compound  symmetry  theory  remark  result
Ga₂Te₂S  Imm2, no. 44  r2SCAN+rVV10 and r2SCAN  signs depend on the cell's orientation  piezoelectric modulus e15 0.20 C/m²; piezoelectric modulus e24 0.32 C/m²; piezoelectric modulus e31 0.13 C/m²; piezoelectric modulus e32 0.02 C/m²; piezoelectric modulus e33 0.14 C/m²
MgV₄O₈  Pm, no. 6  r2SCAN+U and HSE06  signs depend on the cell's orientation  piezoelectric modulus e31 -0.54 C/m²; piezoelectric modulus e32 -1.16 C/m²; piezoelectric modulus e33 0.62 C/m²; piezoelectric modulus e35 0.13 C/m²
Zn₂GaPN₄  I4̄, no. 82  r2SCAN meta-GGA  signs depend on the cell's orientation  piezoelectric modulus e14 0.53 C/m²; piezoelectric modulus e15 -0.05 C/m²; piezoelectric modulus e31 -0.08 C/m²; piezoelectric modulus e36 0.38 C/m²
GaAlCrF₆  C2, no. 5  r2SCAN+U and HSE06  signs depend on the cell's orientation  piezoelectric modulus e34 -0.12 C/m²; piezoelectric modulus e36 0.33 C/m²
AlSiP  R3m, no. 160  r2SCAN meta-GGA  signs depend on the cell's orientation  piezoelectric modulus e15 0.04 C/m²; piezoelectric modulus e22 0.01 C/m²; piezoelectric modulus e31 0.01 C/m²; piezoelectric modulus e33 0.03 C/m²
CsNbB₂O₆  Pmn2₁, no. 31  r2SCAN meta-GGA  signs depend on the cell's orientation  piezoelectric modulus e15 0.18 C/m²; piezoelectric modulus e24 -0.10 C/m²; piezoelectric modulus e31 0.88 C/m²; piezoelectric modulus e32 0.05 C/m²; piezoelectric modulus e33 0.12 C/m²
Y₃Cu₃Sb₄  I4̄3d, no. 220  r2SCAN meta-GGA  signs depend on the cell's orientation  piezoelectric modulus e14 -0.74 C/m²
TlZnAsO4  P21  r2SCAN meta-GGA  signs depend on the cell's orientation  piezoelectric modulus e34 -0.10 C/m²; piezoelectric modulus e36 -0.01 C/m²
Ag₆SeSF₂  P1, no. 1  r2SCAN meta-GGA  signs depend on the cell's orientation  piezoelectric modulus e31 0.12 C/m²; piezoelectric modulus e32 0.28 C/m²; piezoelectric modulus e33 -0.05 C/m²; piezoelectric modulus e34 0.19 C/m²; piezoelectric modulus e35 -0.07 C/m²; piezoelectric modulus e36 -0.34 C/m²
CuSi2P3  Cc  r2SCAN meta-GGA  signs depend on the cell's orientation  piezoelectric modulus e31 0.07 C/m²; piezoelectric modulus e32 0.06 C/m²; piezoelectric modulus e33 -0.32 C/m²; piezoelectric modulus e35 0.03 C/m²
chalcopyrite CuBSe₂  -  r2SCAN meta-GGA  signs depend on the cell's orientation  piezoelectric modulus e14 -0.04 C/m²; piezoelectric modulus e36 -0.24 C/m²
Al10Ge2O19  Cmc21  r2SCAN meta-GGA  signs depend on the cell's orientation  piezoelectric modulus e15 0.04 C/m²; piezoelectric modulus e24 -0.04 C/m²; piezoelectric modulus e31 -0.14 C/m²; piezoelectric modulus e32 0.20 C/m²; piezoelectric modulus e33 0.19 C/m²
Zr₃Pd₄Bi₂Sb₂  I4̄2m, no. 121  r2SCAN meta-GGA  signs depend on the cell's orientation  piezoelectric modulus e14 0.04 C/m²; piezoelectric modulus e36 0.01 C/m²
SrCaCu₂F₈  I4̄, no. 82  r2SCAN and HSE06  signs depend on the cell's orientation  piezoelectric modulus e14 0.01 C/m²; piezoelectric modulus e15 0.00 C/m²; piezoelectric modulus e31 0.20 C/m²; piezoelectric modulus e36 -0.17 C/m²
ordered Ga₀.₇₅Al₀.₂₅Se  P6₃mc, no. 186  r2SCAN+rVV10 and r2SCAN  signs depend on the cell's orientation  piezoelectric modulus e15 0.00 C/m²; piezoelectric modulus e31 0.03 C/m²; piezoelectric modulus e33 -0.07 C/m²
V₂MoSiO₆  P1, no. 1  r2SCAN+U and HSE06  signs depend on the cell's orientation  piezoelectric modulus e21 -0.10 C/m²; piezoelectric modulus e22 0.31 C/m²; piezoelectric modulus e23 -0.07 C/m²; piezoelectric modulus e24 0.54 C/m²; piezoelectric modulus e25 0.32 C/m²; piezoelectric modulus e26 -0.03 C/m²
KGe₃TaO₉  P6̄c2, no. 188  r2SCAN meta-GGA  signs depend on the cell's orientation  piezoelectric modulus e22 -0.06 C/m²
Sr4Sn4O11  P1  r2SCAN meta-GGA  signs depend on the cell's orientation  piezoelectric modulus e21 1.73 C/m²; piezoelectric modulus e22 0.75 C/m²; piezoelectric modulus e23 1.01 C/m²; piezoelectric modulus e24 0.14 C/m²; piezoelectric modulus e25 -0.33 C/m²; piezoelectric modulus e26 -0.98 C/m²
SrTeSe2  Pmn21  r2SCAN+rVV10 and r2SCAN  signs depend on the cell's orientation  piezoelectric modulus e15 -0.56 C/m²; piezoelectric modulus e24 0.11 C/m²; piezoelectric modulus e31 -1.60 C/m²; piezoelectric modulus e32 -0.27 C/m²; piezoelectric modulus e33 -0.57 C/m²
NaVO₂F₂  P2₁, no. 4  r2SCAN meta-GGA  signs depend on the cell's orientation  piezoelectric modulus e34 0.06 C/m²; piezoelectric modulus e36 0.00 C/m²
AgAlSiSe₄  I4̄, no. 82  r2SCAN+rVV10 and r2SCAN  signs depend on the cell's orientation  piezoelectric modulus e14 0.19 C/m²; piezoelectric modulus e15 -0.07 C/m²; piezoelectric modulus e31 -0.06 C/m²; piezoelectric modulus e36 0.09 C/m²
K₃WO(SH)S₃  Pmn2₁, no. 31  r2SCAN+rVV10 and r2SCAN  signs depend on the cell's orientation  piezoelectric modulus e15 0.09 C/m²; piezoelectric modulus e24 0.00 C/m²; piezoelectric modulus e31 0.12 C/m²; piezoelectric modulus e32 0.07 C/m²; piezoelectric modulus e33 0.02 C/m²
C₁₁H₁₀Cl₂N₄OZn  Fdd2, no. 43  r2SCAN+rVV10 and r2SCAN  signs depend on the cell's orientation  piezoelectric modulus e15 0.10 C/m²; piezoelectric modulus e24 0.06 C/m²; piezoelectric modulus e31 0.00 C/m²; piezoelectric modulus e32 0.09 C/m²; piezoelectric modulus e33 0.12 C/m²
BaLaNiNbO6  P1  r2SCAN+U and HSE06  signs depend on the cell's orientation  piezoelectric modulus e21 0.49 C/m²; piezoelectric modulus e22 1.20 C/m²; piezoelectric modulus e23 0.11 C/m²; piezoelectric modulus e24 0.35 C/m²; piezoelectric modulus e25 -0.10 C/m²; piezoelectric modulus e26 -0.32 C/m²